DFT results

Crystal, Symmetry, Case, Theory, Remark, Result
bare tungsten(110), -, "reaction HfCpCl3 → C5H4Cl3Hf* + H* (by C-H scission; HfCpCl3 = trichloro(cyclopentadienyl)hafnium) at a full inhibitor layer of aniline (bound by aniline → C6H6N* + ½ H2; 2.0 per nm²), supercell area of 1.48 nm²", optB88-vdW//r2SCAN+rVV10, not checked against measurements, "transition-state level, with the zero of energy at the separated reactants -0.32 eV; ΔE‡ (from the adsorbed state) 0.52 eV; change in transition-state energy on inhibition, inhibited minus uninhibited, most favourable site on each surface 1.89 eV; ΔE, separated reactants → adsorbed products -0.69 eV"
(2×1)-reconstructed Si(100) surface with each dimer atom capped by a single H, -, "band of the umbrella of CH3 bonded to N (3 modes per cell) at the reacting site after the step Si-H* + Hf(NEtMe)4 → Si-Hf(NEtMe)3* + HNEtMe, simulation cell of 1.2 nm²", r2SCAN+rVV10, the product may have lower forms, band composition (share of the assigned motion) 80 %
gaseous ScOBr, -, name: bromooxoscandium, PBE0-D3(BJ)//ωB97X-D3(BJ), not checked against measurements, vertical ionization potential 9.73 eV; AIE 9.35 eV; EA_v 1.31 eV; EA (adiabatic) 1.42 eV; vertical photodetachment energy of the anion 1.49 eV
gas-phase reaction HN(CH3)2 + Si(NH2)(OSiH3)3 → NH3 + Si(OSiH3)3(N(CH3)2), -, second reactant: a molecular model of an amino group on oxide; surface modeled: silicon oxynitride, PW6B95-D3(BJ)//ωB97X-D3(BJ), not checked against measurements, H(products) − H(reactants) at 298 K -4.1 kJ/mol
reaction CoCl2* + Si* → CoCl* + SiCl* on Co/Si-terminated CoSi(100), -, -, harmonic transition-state theory on optB88-vdW//rev-vdW-DF2, "the same calculation in rev-vdW-DF2 missed its lab check on barriers; the saddle is only one stage's, and another may be higher; the barrier may be too low, as DFT didn't follow the whole path; DFT didn't follow the whole path", "log10 of the site-normalized forward rate constant in s⁻¹ at unit coverages, 200 °C 9.1; log10 of the site-normalized forward rate constant in s⁻¹ at unit coverages, 300 °C 9.9; log10 of the site-normalized forward rate constant in s⁻¹ at unit coverages, 400 °C 10.5"
reaction SbS(g) + e⁻ → Sb⁺(g) + S⁻(g) + e⁻, -, -, CCSD(T)//ωB97X-D3(BJ), not checked against measurements; an atom's spin-orbit lowering may be too small, 0 K thermochemical limit for the reaction 10.15 eV
underdense amorphous InGaZnO4 of density 5.24 g/cm³, -, "O atom (bonded to 2 Ga and 1 Zn; 2.83 Å from the defect) at an O vacancy holding one H (charge -1; as H on metal; the missing O was bonded to 2 Ga and 1 Zn; nearest metals Ga at 1.8 Å, Ga at 1.9 Å, Zn at 2.4 Å, Zn at 3.1 Å and Zn at 3.3 Å)", r²SCAN, "not checked against measurements; a learned potential made the glass; metals trap two of the electrons, and in HSE06 such forms are almost never as stable as charge +1; without the cell's charged background, about 0.2 eV higher per unit of positive charge; with the core hole its sign may differ", initial-state oxygen 1s core-electron binding energy minus its mean value in the film without defects 0.05 eV; defect-induced initial-state shift in the O 1s binding energy of the same atom 0.19 eV
alpha-alumina, -, "Ru at an interstitial site, net magnetization 0 μB (q = +2), 1 μB (q = +1)", HSE06, "such barriers missed their lab check, and real ones can be far lower", "electron capture barrier from Marcus theory (initial charge state +2) 0.14 eV; classical activation energy for hole capture at charge +1, from the CC diagram 2.35 eV; hole capture barrier from Marcus theory (initial charge state +1) 1.90 eV"
nickel, Fm-3m, "O at a vacancy trap site, ferromagnetic phase, 4 Ni in the first coordination shell of O", RPBE, -, q_Bader(O) -0.91 e; O Bader volume 9.5 Å3; magnetic moment on the O atom 0.17 Bohr magnetons; change in total magnetic moment relative to the perfect crystal -0.3 Bohr magnetons
CsCl-type NiAl Σ3 (112)[1-10] symmetric tilt boundary with Cu replacing Al, -, segregant areal density 1.24 nm^-2, r²SCAN, -, minimum Cu-Al internuclear distance 2.44 Å; minimum Cu-Ni internuclear distance 2.47 Å; solute-induced expansion normal to the boundary (relative to the clean boundary) -0.02 Å
the gas-phase dissociative ionization e⁻ + CF3Cl → CF2Cl + F⁺ + 2 e⁻, -, -, PBE0-D3(BJ)//ωB97X-D3(BJ), -, 0 K thermochemical limit for the reaction 22.52 eV
SiH2N(CH3)2 adsorbed on Si-terminated C54-TiSi2(111), -, -, rev-vdW-DF2, -, shortest adsorbate-to-substrate N–Si bond distance 1.96 Å; shortest adsorbate-to-substrate Si–Ti bond distance 2.60 Å; minimum Si-Si bond length between adsorbate and surface 2.79 Å; adsorbate C–N bond length 1.48 Å; adsorbate N–Si bond length 1.92 Å; adsorbate Si–H bond length 1.51 Å
gas-phase dissociation SiCpMe → SiMe + Cp, -, -, r2SCAN-D4//ωB97X-D3(BJ), not checked against measurements, energy required to break the bond at T = 0 K 2.92 eV
bare Mo(110), -, "C atom (in CO; bonded to O, and to 3 Mo of the surface) of reacted CO2 (split into O (on Mo) and CO (on Mo)), coverage 0.89 per nm²", PBEsol ΔSCF on r2SCAN+rVV10 geometries, not checked against measurements; other products may be lower, "C 1s CLS relative to C coordinated to 2 O in an isolated CO2 molecule, with the pre-adsorption surface work function added -7.71 eV"
phosphosilicate glass (PSG) with P:Si = 1:8 (Si32P4O74 model), -, "reaction Si-O + HCl → Si-Cl + H-O of one molecule with one Si-O bond, one site chosen for a low-lying TS, d(Si–O) = 1.63 Å, ∠Si–O–Si = 127°, 4 O on the attacked Si, 2 Si on the leaving O", r2SCAN+rVV10, "the glass is a bond-switching model; rough, as the saddle's unstable mode wasn't resolved", transition-state ΔZPE with respect to the free molecule and the bare glass 0.05 eV
"AlN (wurtzite), Lu content 8.33% of cation sites", -, "fully relaxed Al44Lu4N48 supercell, one special quasi-random structure", r2SCAN+rVV10, -, cell volume divided by the number of cation sites 21.61 Å3; ratio of the c to the a lattice parameter 1.587; mean wurtzite internal parameter u 0.3842
hafnium monosilicide, Pnma, Si-site vacancy, r2SCAN + transition-state theory with r2SCAN vibrations, this method missed its lab check on diffusion in compounds, "lg D of the migrating defect in the [100] direction (a axis), D in cm² s⁻¹, 300 °C -32.1"
pseudomorphic Al0.25Ga0.75N on GaN(0001), -, Ga atom (bonded to 3 N at 1.88 Å; 2.0 Å from the defect's centre; 3.5 Å into the GaN from the interface at the N face (000-1) of GaN) at interstitial H (charge +1; 5.4 Å into the GaN from the interface at the N face (000-1) of GaN) in a stack, PBEsol ΔSCF on HSE06 geometries, atoms' shifts narrowly missed their lab check; one small model of the interface; the alloy is an ordered stand-in, "Ga 2p CLS vs. the same atom with the defect absent 1.05 eV; Ga 2p core-level shift in the initial-state approximation, with respect to the same atom in the absence of the defect 1.18 eV; final-state relaxation contribution to the Ga 2p BE shift vs. the same atom with no defect -0.13 eV"
"SiN:H (Si-rich, amorphous, H content 13 at.%, model Si52N56H16)", -, "reaction Si-N + HF → Si-F + H-N of one molecule with one Si-N bond, lowest obtained in a survey of bonds of the same type", PBE0-D3(BJ) on r2SCAN+rVV10 geometries, "barely checked against measurements; the glass is a bond-switching model; probably about 0.2 eV too low, to judge by coupled cluster on molecules; the molecule may have easier ways to react; the attacked bond doesn't fully break", relative TS energy ΔETS (w.r.t. the gas-phase reactant and guest-free glass) -0.24 eV
gas-phase dissociative ionization e⁻ + Mo(allyl)(CO) → Mo(allyl) + CO⁺ + 2 e⁻, -, -, CCSD(T)//ωB97X-D3(BJ), not checked against measurements; some of this molecule's thresholds have a large triples correction; a ground state's spin is unsure, 0 K thermochemical limit for the reaction 15.61 eV
amorphous Sn-Zn-O (Sn:Zn = 2:1), -, -, r²SCAN, a learned potential made the glass; not checked against measurements, mean effective mass of electrons 0.224 m0; ε∞ 4.26; density 6.33 g/cm³
wurtzite AlN with 16.7% Ca and 16.7% Si on the cation sublattice, -, "(0001) film, equibiaxial strain -3%, one SQS realization (Al32Ca8Si8N48), single polarization domain", PBEsol, not checked against measurements; functionals disagree widely, piezoelectric stress constant e33 0.63 C/m2
one N atom replacing one O atom in amorphous In-Ga oxide (In:Ga atomic ratio 3:1), -, "O site originally coordinated by four In atoms at 2.15, 2.16, 2.17 and 2.21 Å", HSE06 (relaxed in HSE06), "a learned potential made the glass; not checked against measurements, and a related check on crystals missed; one site in one model; includes a lasting rearrangement of the glass", donor level (+1/0) below Ec 0.93 eV; transition level (+1/-1) above Ev 1.15 eV; donor level (+1/0) above Ev 1.31 eV
gaseous TiF2Cl, -, name: chlorodifluorotitanium, ωB97M-V without VV10//ωB97X-D3(BJ), -, electric dipole moment 0.37 D